First-principles data

C3H9Cl3GaSb (Pnma) | r2SCAN+rVV10 | formation energy relative to the convex hull 50 meV atom⁻¹ | E_coh per atom 3.61 eV/atom | density 2.39 g cm⁻³ | formation energy with SOC -0.441 eV/atom
TaTiSr2O6 (P-1) | r2SCAN+U | density of states effective mass for electrons 1.5 m_e | effective density of states for electrons at T = 300 K 4.8e+19 cm^-3 | energy separation to the next conduction band of the same spin 0.01 eV | effective mass of holes 3.1 m_e | hole DOS mass mdh 5.3 m_e | hole effective density of states (Nv) at 300 K 3.1e+20 cm^-3
Al3NiZr (Pnma) | r²SCAN | principal EFG component Vzz at the Zr site 3.86 ×10²¹ V/m² | EFG asymmetry parameter η at the Zr site 0.29 | unsigned quadrupole coupling constant (QCC) of Zr 16.4 MHz | maximum zirconium nuclear quadrupole resonance (NQR) frequency 4.86 MHz | principal EFG component Vzz at the Ni site 2.79 ×10²¹ V/m² | EFG asymmetry parameter η at the Ni site 0.20
CrFeAs (F-43m) | r²SCAN | DOS at the Fermi level 0.44 per eV per atom
Li2FeP2O8 (P-1) | r2SCAN+U | average net Bader charge per Li atom 0.91 e | average net Bader charge per Fe atom 2.07 e | average net Bader charge per P atom 3.88 e | average net Bader charge per O atom -1.45 e
Sn2GaCa (I4/mmm) | r²SCAN | position of the reflectivity dip 410 nm | reflectivity at the dip 70 %
SnCO3 (Pnma) | r2SCAN+rVV10 | V/N 14 Å³ per atom
PtRh2 (Immm) | r²SCAN | V/N 14 Å³ per atom
ScBa5S6 (C2/m) | r2SCAN+rVV10 | average net Bader charge per Ba atom 1.38 e | average net Bader charge per Sc atom 1.86 e | average net Bader charge per S atom -1.46 e
KCeAuSe3 (Cmcm) | r2SCAN+rVV10 | electron effective mass along the a axis 18 m_e
RbNaCa2I6 (R3) | r2SCAN+rVV10 | average net Bader charge per Rb atom 0.83 e | average net Bader charge per Na atom 0.88 e | average net Bader charge per Ca atom 1.53 e | average net Bader charge per I atom -0.80 e
CaMnSiO4(OH) (P212121) | r2SCAN+U | B/G ratio 1.85 | speed of longitudinal sound waves 7.33 km s⁻¹ | transverse sound velocity 4.11 km s⁻¹ | average acoustic velocity 4.57 km s⁻¹ | TD 627 K | amorphous limit of the lattice thermal conductivity 1.8 W/m·K